platinum dialuminide (No. 225), hydrogen trapped by the aluminum vacancy, H next to 1 Pt and 1 Al by RPBE on rescaled r²SCAN geometries (remark: not checked against measurements) => interstitial H–vacancy binding energy without zero-point correction (positive = attractive) 0.51 eV, trapping energy of interstitial hydrogen at the vacancy (positive if trapping is favourable, including r2SCAN zero-point energy) 0.52 eV